Calculated properties

## Sr2Ba3Cl10 (R-3m)
r2SCAN+rVV10 results
ab-plane effective electron mass: 1.1 mₑ
c-axis electron effective mass: 2.7 mₑ

## AgLaSrTe2Se (Cmcm)
r2SCAN+rVV10 results
m*_DOS (electrons): 0.74 mₑ
effective DOS Nc (T = 300 K): 1.6e+19 per cm³
ΔE to next CB: 0.20 eV
mh*: 0.74 mₑ
valence-band density-of-states effective mass: 0.69 mₑ
NV (300 K): 1.4e+19 per cm³